DFT results

PtPdGe₂ (No. 26), (010) facet, 12.3 Å thick film; DFT-r2SCAN (remark: doubtful: it includes the strain energy of another functional's geometry); specific surface energy 1.7 J/m^2
NaSbO₂ (No. 15), (001) facet, 6.6 Å thick film; MACE-MPA-0 (machine-learned potential); specific surface energy 0.4 J/m^2
Ga2Al2GeO8 (C2/m), (001) surface, 15.2 Å film; DFT-PBEsol; specific surface energy 1.5 J/m^2
LaAgO₂ (No. 166), (11-20) facet, 5.7 Å thick film; DFT-PBEsol; specific surface energy 0.8 J/m^2
fluorite-type CoSi₂, (111) facet, 12.3 Å thick film; DFT-PBEsol; specific surface energy 1.7 J/m^2
Nb2AsP (Imm2), (010) surface, 6.8 Å film; DFT-PBEsol; specific surface energy 2.7 J/m^2
Ti₃MoN₂ (No. 44), (100) facet, 4.2 Å thick film; DFT-PBE; specific surface energy 1.8 J/m^2
BaCd₂P₂ (No. 164), (11-20) facet, 4.5 Å thick film; DFT-PBE; specific surface energy 0.5 J/m^2
WMnCo₂P₂ (No. 31), (100) facet, 3.5 Å thick film; DFT-PBEsol; specific surface energy 2.5 J/m^2
FeCoB (Fmmm), (110) surface, 3.6 Å film; PET-OMat-S (machine-learned potential); specific surface energy 2.6 J/m^2
B2 AlPd, (110) facet, 6.5 Å thick film; PW91 (remark: doubtful: it includes the strain energy of another functional's geometry); specific surface energy 1.1 J/m^2
marcasite FeS₂ (No. 58), (010) facet, 13.5 Å thick film; PET-OMAD-S (machine-learned potential); specific surface energy 1.4 J/m^2
CoAgCu₃ (No. 44), (010) facet, 5.4 Å thick film; DFT-PBEsol; specific surface energy 1.8 J/m^2
galena (PbS), (001) facet, 8.9 Å thick film; DFT (LDA) (remark: doubtful: it includes the strain energy of another functional's geometry); specific surface energy 0.4 J/m^2
MgNiO2 (R-3m), (11-20) surface, 4.5 Å film; DFT (LDA) (remark: doubtful: it includes the strain energy of another functional's geometry); specific surface energy 2.2 J/m^2
SrB₆ (No. 221), (311) facet, 6.3 Å thick film; PBEsol+D3 (remark: doubtful: it includes the strain energy of another functional's geometry); specific surface energy 2.8 J/m^2
In2SbAs (P-4m2), (100) surface, 15.9 Å film; SevenNet-l3i5 (machine-learned potential); specific surface energy 0.3 J/m^2
NiAl₂ (No. 12), (100) facet, 18.9 Å thick film; DFT (LDA) (remark: doubtful: it includes the strain energy of another functional's geometry); specific surface energy 1.8 J/m^2
Ta2NbC3 (P-3m1), (10-10) surface, 5.4 Å film; DFT-PBEsol; specific surface energy 3.6 J/m^2
Hf₂Nb₃ (No. 69), (010) facet, 9.8 Å thick film; PET-MAD-S 1.6 (machine-learned potential); specific surface energy 1.7 J/m^2
LiMgN (P42/mmc), (101) surface, 8.6 Å film; DFT-PBEsol; specific surface energy 0.8 J/m^2
VAl (No. 123), (110) facet, 15.1 Å thick film; DFT-PBEsol (remark: doubtful: it includes the strain energy of another functional's geometry); specific surface energy 2.0 J/m^2
monoclinic NaOH, (010) facet, 10.1 Å thick film; AM05 (remark: doubtful); specific surface energy 0.4 J/m^2
rhombohedral Bi (No. 166), (0001) facet, 11.6 Å thick film; WC (remark: doubtful: it includes the strain energy of another functional's geometry); specific surface energy 0.3 J/m^2; vs measured: Bi (phase not stated): mean surface energy = 0.501 J/m² (509 to 518 K)